First-principles data

formula & symmetry & case & theory & remark & result & experiment \\
\hline
Sc$_3$Si$_5$ & No. 157 & Ge-for-Si substitution (GeSi) (6-fold site), 1 in 15 & DFT-PBEsol & - & DOS near E$_F$ (about ±0.4 eV) 0.359 states/eV per atom & - \\
NiCu$_8$ & No. 139 & - & N12 & - & calculated band gap 0.00 eV & - \\
HfTi$_3$Mo$_4$C$_8$ & No. 2 & N-for-C substitution (NC) (site 2 of 3), 1 in 24 & r²SCAN+SOC & doubtful: it includes the strain energy of another functional's geometry & substitution energy -1.45 eV & - \\
Tl$_2$Hg$_3$Se$_4$ & No. 15 & In-for-Tl substitution (InTl), 1 in 8 & MACE-MPA-0 (machine-learned potential) & - & substitution energy 0.21 eV & - \\
In$_2$Ga$_3$AlSb$_6$ & No. 115 & Tl-for-In substitution (TlIn), 12.5% Tl & DFT (LDA) & - & calculated gap between the highest occupied and lowest unoccupied levels 0.000 eV & - \\
Ta$_5$Ru & No. 65 & - & DFT-r2SCAN & - & lattice constant a 4.647 Å; b lattice parameter 13.76 Å; lattice parameter c 3.223 Å; ρ 16.21 g/cm³; ⟨d$_{NN}$⟩ 2.778 Å; shortest interatomic distance d$_{min}$ 2.748 Å & - \\
YCoGe & No. 129 & neutral Y vacancy defect (VY), 24-atom cell & DFT-r2SCAN & - & mean radial displacement of the defect's first coordination shell (positive outward) -0.013 Å; maximum host-atom displacement 0.118 Å & - \\
NiCuSn$_4$ & No. 123 & Cd-for-Sn substitution (CdSn), 1 in 16 & PET-OMat-S (machine-learned potential) & - & substitution energy -0.07 eV & - \\
MgZnO$_2$ & No. 26 & F-for-O substitution (FO) (next to 3 Mg and 1 Zn), 1 in 16 & DFT-r2SCAN & - & substitution energy 0.70 eV & - \\
Ta$_3$W$_3$Mo & No. 160 & neutral Mo vacancy defect (VMo), 28-atom cell & DFT-r2SCAN & - & mean radial displacement of the defect's first coordination shell (positive outward) -0.050 Å; maximum host-atom displacement 0.111 Å & - \\
ZrSnGe2Si4O16 & Cm & - & DFT-r2SCAN & - & V/N 9.3 Å³/atom & - \\
OII-hafnium oxide & - & Ag-for-Hf substitution (AgHf), 1 in 8 & DFT-PBEsol & - & substitution energy 12.32 eV & - \\
InAl2Sb3 & Cc & (010) surface, 20.0 Å film & DFT (LDA) & - & electron affinity (EA) 4.22 eV & - \\
LaFeSi$_2$ & No. 63 & As-for-Si substitution (AsSi) (5-fold site), 1 in 16 & BEEF-vdW & doubtful: it includes the strain energy of another functional's geometry & substitution energy 0.02 eV & - \\
Fe$_7$GaAl$_4$ & No. 164 & (10$\bar{1}$0)-oriented surface, 3.5 Å film & DFT-HSE06 & - & workfunction 4.19 eV & - \\
A15 iron & - & neutral lattice vacancy (VFe) (14-fold site), 32-atom cell & DFT-r2SCAN & - & DOS near E$_F$ (about ±0.4 eV) 0.649 states/eV per atom; spin polarisation of the electronic states near the Fermi level -61.54 %; net spin magnetization integrated over the cell 84.7 μB; largest atomic spin magnetic moment 2.996 μB & - \\
Hf3Co2Au3 & P-62m & (10-10) surface, 12.0 Å film & HSE12s & - & calculated band gap 0.00 eV & - \\
HfWS$_4$ & No. 4 & (100)-oriented surface, 16.9 Å film & DFT (LDA) & - & workfunction 5.08 eV & - \\
Na$_2$OsRuF$_{12}$ & No. 5 & - & DFT-HSE06 & - & largest atomic spin magnetic moment 2.349 μB & - \\
pyrite-type lithium superoxide & - & (001)-oriented surface, 4.8 Å film & r²SCAN+D4 & - & workfunction 5.60 eV & - \\
HfTi$_3$O$_8$ & No. 8 & Nb-for-Ti substitution (NbTi) (site 2 of 3), 1 in 9 & DFT-HSE06 & - & calculated widest gap in the density of states around E$_F$ 3.705 eV; calculated gap between the highest occupied and lowest unoccupied levels 0.000 eV & - \\
Mn$_3$Fe$_4$ & No. 12 & - & SevenNet-l3i5 (machine-learned potential) & - & E$_f$ 0.02 eV atom⁻¹ & - \\
Ba$_2$CaB$_2$S$_6$ & No. 12 & (100)-oriented surface, 5.0 Å film & MS2 & - & electron affinity (EA) 1.54 eV & - \\
ilmenite-type lithium niobate & No. 148 & - & optB88-vdW & - & incompressibility 84 GPa & LiNbO3 (R3c): bulk modulus 112 GPa \\
V$_4$Cr & No. 166 & (10$\bar{1}$1)-oriented surface, 13.8 Å film & DFT-HSE06 & - & workfunction 3.75 eV & - \\
BaMg3 & Fm-3m & - & N12-SX & doubtful & mean carrier speed at the Fermi energy 4.023 10⁵ m/s & - \\
BaCa & No. 166 & Sr-for-Ca substitution (SrCa), 1 in 16 & DFT-r2SCAN & - & DOS near E$_F$ (about ±0.4 eV) 1.404 states/eV per atom & - \\
AgIn6Au5Sn3 & P1 & Ga substituting for In (site 1 of 6), 1 in 12 & DFT-HSE06 & - & DOS near E$_F$ (about ±0.4 eV) 0.301 states/eV per atom & - \\
NaLaNiWO$_6$ & No. 11 & neutral O vacancy defect (VO) (site 4 of 4), 40-atom cell & DFT-PBEsol & - & maximum host-atom displacement 0.968 Å & - \\
Zn$_2$OS & No. 122 & - & DFT-PBEsol & - & Debye characteristic temperature from elastic data 370.0 K & - \\
Ta$_2$Mo$_2$CN & No. 164 & (11$\bar{2}$0)-oriented surface, 9.3 Å film & DFT-HSE06 & doubtful: it includes the strain energy of another functional's geometry & surface energy 2.91 J/m2 & - \\
Mg3Y2Cu2 & Cmmm & - & r²SCAN+rVV10 & - & calculated band gap 0.00 eV & - \\